K2Ag2GeS4 (001) in Fddd, 20.7 Å thick film / HSE / nearest-neighbor distance averaged over all atoms 2.499 Å / film thickness measured between the outermost atomic centers 18.62 Å / closest atom–atom distance 2.221 Å
Ga (010) in Cmcm, 12.0 Å thick film / r²SCAN / electronic DOS in a window of about ±0.2 eV centered on the Fermi energy 0.399 states/eV per atom
ordered TlBr0.8I0.2 (110) in C2/m, 8.9 Å thick film / mBEEF / EA 2.67 eV
La2NiGaO6 in C2/m, neutral O vacancy (site 1 of 2), 40-atom cell / r²SCAN (remark: doubtful: the cell isn't fully relaxed) / M_tot per cell 6 μB / highest spin magnetic moment among all atomic sites 1.568 μB
Rb2NaAs in P63/mmc / HSE / average volume per atom 36.4 Å³ per atom
BaPd2PSb in I4/mmm, neutral vacancy on the barium sublattice, vs. pure elements, 30 atoms/cell / r²SCAN / ΔEf 4.46 eV
MnCo2Ga8 (110) in Cmmm, 6.4 Å thick film / GGA-PBEsol / total magnetic moment per atom 0.23 μB per atom
Sc4As3Te in Cmmm, tellurium-site phosphorus, 1 out of 4 / r²SCAN / lattice parameter along the a axis 7.846 Å / unit cell dimension b 11.08 Å / lattice constant c 3.914 Å / average of the 6 shortest interatomic distances from the doping site 2.694 Å / lattice volume change on a per-atom basis -1.843 %
La2Zn7Ga in P-4m2 / OFR2 / electronic DOS in a window of about ±0.4 eV centered on the Fermi energy 0.566 states/eV per atom
SrPdNiSb2 (100) in P4/nmm, 4.5 Å thick film / PBEsol+DMFT / calculated band gap 0.00 eV
Sc2Ag3Ga2 in Cmmm / MACE-MPA-0 (machine-learned potential) (remark: without LO-TO splitting) / ω_max(Γ) 254 cm^-1
Hf2IrSi2 (100) in P4/mbm, 9.3 Å thick film / r2SCAN+SOC (remark: doubtful: it includes the strain energy of another functional's geometry) / specific surface energy 2.15 J/m^2